Simulation summary

Q: What does PBE+D3(BJ) give for Pt$_4$SSe$_4$Te$_3$ (Cm, No. 8) (ε$_{biax}$ = +2.4% in the (001) plane)?
A: The DOS within ~0.4 eV of E$_F$ is 0.321 states/eV per atom, the energy relative to the unstrained structure is 9.884 meV atom⁻¹ and the average in-plane stress (tensile positive) is 2.990 GPa.

Task: estimate the DFT-PBEsol result for intermetallic MnFe$_2$Pd$_2$Ni$_7$ (P4mm, No. 99) (biaxially strained by +2% in the (001) plane, cell otherwise fixed).
Answer: DOS within ~0.4 eV of E$_F$ 0.829 states/eV per atom, spin polarisation near the Fermi level -44.65 %, maximum local spin moment 3.543 μB, energy relative to the unstrained structure 12.22 meV atom⁻¹ and average in-plane stress (tensile positive) 8.078 GPa

Q: What does DFT (LDA) give for the zinc cadmium tin oxide Zn$_2$Cd$_3$Sn$_3$O$_8$ (P4mm, No. 99)?
A: The DOS within ~0.4 eV of E$_F$ is 0.191 states/eV per atom.

Q: What does GFN1-xTB (tight binding) give for the niobium tungsten selenide NbWSe$_4$ (C2/m, No. 12) (ε$_{biax}$ = +2% in the (100) plane)?
A: The DOS within ~0.4 eV of E$_F$ is 0.653 states/eV per atom.